Calculated properties

## amorphous In-Ga-Zn oxide (In:Ga:Zn = 2:3:1), O atom (bonded to 1 In, 1 Ga and 1 Zn; 3.82 Å from the defect) at an O vacancy (charge 0; the missing O was bonded to 1 In and 2 Ga; nearest metals In at 1.6 Å, Ga at 1.8 Å, Ga at 2.1 Å, In at 2.9 Å and In at 3.6 Å)
LAK on r2SCAN geometries results
remark: such values missed their lab check; a learned potential made the glass
¹⁷O QCC (C_Q): 4.45 MHz

## α-cristobalite SiO2(101) with 4.9 single silanols per nm², band of the O-H stretch of hydrogen-bonded OH bonded to Hf and Si (one mode per cell) at the reacting site before the step O-HfCl3* + H2Se → O-HfCl2(SeH)* + HCl (earlier: HfCl4 binds at O-H and loses Cl as HCl), 1.6 nm² cell
r2SCAN+rVV10 results
remark: such values missed their lab check in r2SCAN+rVV10; rough for a hydrogen-bonded group
anharmonic frequency (Morse estimate): 3326 1/cm

## gaseous Cu(acac)(NMe3), name: (acetylacetonato)(trimethylamine)copper
binary-encounter-Bethe (BEB) theory on G0W0 levels//ωB97X-D3(BJ) results
remark: not checked against measurements
maximum total ionisation cross section by electron impact: 32.5 Å²
electron energy at the peak of the ionisation cross section: 83 eV

## InGaZnO4 (P2/m), Al on Ga's site next to interstitial F, with its cations ordered, net spin 1 μB at charge 0 and 0 μB at charge -1
HISS results
remark: the carrier changes its orbital on the way; from an extrapolated curve; such barriers missed their lab check, and real ones can be far lower
classical thermal barrier for hole capture from the 1D configuration-coordinate model, starting charge state -1: 0.00 eV

## (10-10) slab in vacuum with 6 cation layers cleaved from bulk wurtzite AlN (space group P6_3mc), bare 3×2 supercell of 92 Å² with 1 Lu substituting for Al, dopants in the surface cation layer
LDA on r2SCAN+rVV10 geometries results
remark: not checked against measurements
solution energy (taking up rock-salt LuN and giving off wurtzite AlN): 0.142 eV per Lu
dopant-induced shift in the vacuum-level step ΔE$_{vac}$ (dopant side minus far side): -0.68 eV

## reaction Ru(chd)(CO)3* → Ru(chd)(CO)2* + CO* on Al-terminated RuAl(100) precovered with 4.3 C2H5 per nm², 1.61 nm² cell, chd: 1,3-cyclohexadiene
RPBE//rev-vdW-DF2 results
remark: the saddle has no imaginary mode on a rigid slab; DFT didn't follow the whole path; the reactant is unbound in this method, so this means little
forward barrier E$_a$,fwd, referenced to the adsorbed reactant: 3.44 eV

## gas-phase insertion MoCp2Cl2 + SiH2 → Mo(SiH2Cl)Cp2Cl
ωB97M-V//ωB97X-D3(BJ) results
remark: this method missed its lab check on activation energies; spin-contaminated
enthalpy of activation at 298 K (singlet pathway, from separated reactants): -25.1 kJ mol⁻¹

## hydroxylated MgO(111) (13.1 bridging OH/nm²), C atom (in C5H7O2, which has no bond to the surface; bonded to 3 H and C; one of 2 alike) of reacted acetylacetone (enol) (split into C5H7O2 (with no bond to the surface) and H (on O)), surface coverage 1.09 nm⁻²
PBEsol ΔSCF on r2SCAN+rVV10 geometries results
remark: not checked against measurements; other products may be lower
carbon 1s core-level shift relative to C bonded to 3 H and C in acetylacetone vapour, averaged over 2 such atoms: -2.41 eV